{"compound": "intermetallic ScNbPt2Sn2", "space_group": "Pmn21", "method": "DFT-r2SCAN", "S-wave velocity of the polycrystalline material [km/s]": 2.549, "Debye temperature from elastic wave velocities [K]": 308.1}
{"compound": "Li3YAs2 (lithium yttrium arsenide)", "space_group": "P-3m1", "method": "DFT-PBEsol", "elastic tensor component C44 [GPa]": 50.52, "Poisson's ratio ν_H in the Hill approximation": 0.171, "longitudinal wave speed c_L in a polycrystal [km/s]": 5.410, "S-wave velocity of the polycrystalline material [km/s]": 3.409, "Debye temperature from elastic wave velocities [K]": 434.8}
{"compound": "intermetallic NiRhAgCu3", "space_group": "I4/mmm", "method": "DFT-r2SCAN", "net magnetic moment μ [μB per atom]": 0.2}
{"compound": "intermetallic TiNiZnIn", "space_group": "F-43m", "method": "DFT-r2SCAN", "heat of formation [eV/atom]": -0.2}
{"compound": "HfW2TiO8 (hafnium tungsten titanium oxide)", "space_group": "Immm", "system": "(001) face, 10.3 Å slab", "method": "BEEF-vdW", "D(E) averaged from about 0.2 eV below to about 0.2 eV above E_F [states/eV per atom]": 0.505}
{"compound": "ZnSnAsSb", "space_group": "Cc", "method": "DFT-PBEsol", "lowest optical phonon frequency at Γ (imaginary shown as negative) [cm⁻¹]": 49.28}
{"compound": "ordered CuS0.5Te0.5", "space_group": "P4mm", "system": "bromine replacing sulfur, x_Br = 12.5%", "method": "r²SCAN+D3(BJ)", "D(E) averaged from about 0.4 eV below to about 0.4 eV above E_F [states/eV per atom]": 0.550}
{"compound": "intermetallic SrMg4AgZn2", "space_group": "R-3m", "method": "AM05", "D(E) averaged from about 0.4 eV below to about 0.4 eV above E_F [states/eV per atom]": 0.428}